PBEsol, for the best-conducting or the mean polarisation gives NaSrTl2 (Fm-3m) (wavelength: 800, thickness: 10) a ħω_p of the lowest plasmon (most conductive polarisation or polarisation average) of 9.75 eV.
PBE gives L12 FeNi3 (Pm-3m) a formation enthalpy of -0.09 eV atom⁻¹.